Simulation summary

When the (001) surface of SmRu2Si2 (I4/mmm) is calculated with r2SCAN, the vacuum work function is 2.3 eV. When a (111)-oriented Mg3Ni2 surface (P42/mnm) (spin-unpolarized) is calculated with r2SCAN, the vacuum work function is 3.7 eV. We ran r2SCAN on a (111)-oriented MnFeAl2 surface (I4/mmm) and found that its vacuum work function is 4.3 eV. When a (221)-oriented ZrIrPt2 surface (P4/mmm) is calculated with r2SCAN, the vacuum work function is 4.6 eV. We ran PBEsol on a (100)-oriented Li2CuAl surface (Pmmm) and found that its vacuum work function is 2.7 eV. When a (110)-oriented ScNi surface (Pm-3m) (spin-unpolarized) is calculated with r2SCAN, the vacuum work function is 3.6 eV. We ran r2SCAN on a (01-15)-oriented AcSi3 surface (R-3m) and found that its vacuum work function is 3.7 eV. We ran r2SCAN on a (013)-oriented Co2Ge surface (Pnma) and found that its vacuum work function is 4.7 eV.